First-principles data

linnaeite (Co$_3$S$_4$) | vdW-DF-cx | total magnetic moment per atom 0.0 Bohr magnetons per atom
Cd$_4$As$_2$Br$_3$ (space group Pa$\bar{3}$, cubic) | HSEsol | calculated E$_g$^dir 1.81 eV
Mn3Sn (space group P63/mmc) | r²SCAN+D4 | sound velocity, longitudinal 4.25 km/s | transverse sound speed c$_T$ 2.44 km/s | Debye temperature 317 K
rutile RuO$_2$ | r²SCAN+rVV10 | cohesive energy (E$_c$) 5.37 eV per atom; vs measured: cohesive energy 5.02 eV per atom (heats of formation)
MAX-phase Cr$_2$AlC | HSEsol | total magnetic moment per atom 0.1 Bohr magnetons per atom
rock-salt KCl (space group Fm-3m) | r²SCANh | highest Γ-point phonon frequency including LO-TO splitting 211 1/cm | Γ-point LO phonon wavenumber 211 1/cm; vs measured: zone-centre LO phonon 214 cm⁻¹ (infrared reflectivity oscillator fit)
orthorhombic BiNbO$_4$ | r²SCAN0 | ε$_∞$ 4.90
L12 LuPd$_3$ | RPBE | heat of formation -0.9 eV per atom